formula  symmetry  theory  remark  magnetic moment [μB per atom]
La2BC  C2/m, no. 12  PBEsol  -  0.00
Pd3LaS4  Pm-3n, no. 223  LDA  -  0.00
Ta11W5Bi  P4/nmm  r2SCAN+rVV10  -  0.00
ordered Mg0.5Cd0.5Te  P-4m2, no. 115  r2SCAN  -  0.00
Fe4NiSn4  C2/m  r2SCAN  -  1.23
ZnO2 (zinc peroxide)  Pnnm, no. 58  r2SCAN  -  0.00
HfGe2O6  P-31m, no. 162  PBEsol  -  0.00
Pt7Y16Ge8  Pm, no. 6  PBEsol  -  0.00
In2GaO4  Fd-3m  r2SCAN  -  0.00
Mo2W3Y3O20  C2/c, no. 15  r2SCAN+U  the magnetic order is undecided  0.04
K4Ge3Si16B4  P-43n, no. 218  r2SCAN  -  0.00
SiB4CP4  Cm, no. 8  r2SCAN+rVV10  -  0.00
Y2Zr3C2N3  I4/mmm  r2SCAN  -  0.00
AlNi2KO6  Cmcm, no. 63  r2SCAN+U  -  0.00
Cu2NaAsSe4  I-42m, no. 121  r2SCAN+rVV10  -  0.00
Mg8PbSi7F48  R-3, no. 148  r2SCAN  -  0.00